r2SCAN predicts that Ni8SnAs2 [P-1] has a number of electrons in occupied 4s states per As atom of 1.6, an occupied As 4s band center relative to the Fermi level of -12.77 eV, a number of electrons in occupied 4p states per As atom of 3.8 and an occupied As 4p band center relative to the Fermi level of -5.47 eV.
r2SCAN predicts that CuPdPtSe4 [Imma] has an average Bader volume of Cu of 15.9 Å³, an average Bader volume of Pd of 15.8 Å³, an average Bader volume of Pt of 17.7 Å³ and an average Bader volume of Se of 23.5 Å³.